{"compound": "orthorhombic K2Ag5In4", "space_group": "Fmmm", "method": "r2SCAN, for the best-conducting or the mean polarisation", "lowest plasmon resonance energy (max-conductivity or avg. polarization) [eV]": 8.78}
{"compound": "tetragonal Mn2Fe5Al", "space_group": "I4/mmm", "system": "(114) surface", "method": "DFT-r2SCAN", "surface energy γ [J/m2]": 2.1}
{"compound": "triclinic RbSbBrF3", "space_group": "P-1", "method": "derived from AMSET without the carriers' screening of phonons (r2SCAN's bands fitted to HSE06's, with spin-orbit coupling), and from the phonons' Boltzmann equation (r2SCAN+rVV10)", "dimensionless figure of merit at 600 K, optimized over hole concentration, with the phonon thermal conductivity scaled from 300 K": 0.095}
{"compound": "cubic lutetium titanate", "space_group": "Fd-3m", "system": "temperature: 300", "method": "Boltzmann equation in PET-MAD, on a structure that the potential relaxed and DFT didn't", "MLIP-BTE average phonon linewidth normalized by frequency at 300 K [%]": 14.35}
{"compound": "YAP (yttrium orthoaluminate)", "experiment": "size of the birefringence 0.017 (single crystal, at 589 nm), refractive index 1.95 (298 K, Ce-activated)", "method": "r2SCAN, of the electrons alone, at long wavelengths", "optical birefringence": 0.032, "optical refractive index": 1.961}
{"compound": "tetragonal tin(IV) selenide", "space_group": "I-42d", "experiment": "SnSe2 (CdI2 type, P-3m1): band gap 0.97 eV (single crystal, 300 K, indirect, forbidden transitions, optical absorption edge)", "method": "DFT-HSE06", "calculated band gap Eg [eV]": 2.2}
{"compound": "monoclinic Y2MnFeO6", "space_group": "P21/c", "method": "DFT-r2SCAN", "Λ at κ_cum/κL = 0.5 (r2SCAN phonon BTE, 300 K) [nm]": 29.6, "τ_4ph⁻¹/τ_tot⁻¹ for heat-carrying modes (r2SCAN-BTE, T = 300 K) [%]": 7.6}
{"compound": "CuZn2InSe4", "space_group": "I-42m", "method": "Boltzmann equation in the hybrid HSE06", "relative weight of the Wigner coherence term in κ_lat at 300 K (BTE with the HSE06 hybrid functional) [%]": 1.88, "max-to-min anisotropy ratio of the phonon thermal conductivity at 300 K from HSE06 BTE calculations": 1.04, "HSE06 Boltzmann-transport lattice thermal conductivity κl along the poorest-conducting direction at 300 K [W/mK]": 7.77, "mean frequency-normalised phonon linewidth at 300 K from HSE06 Boltzmann transport [%]": 1.70, "directionally averaged HSE06 κL at 300 K [W/mK]": 7.9}